crystal	symmetry	theory	result
olivine magnesium orthosilicate	-	r²SCAN+U	electronic permittivity 2.72; lowest optical vibration at Γ 103 cm⁻¹; highest vibration at Γ, with the longitudinal shift 1076 cm⁻¹
Y3GaO6	Cmc21	r²SCAN	electronic permittivity 3.85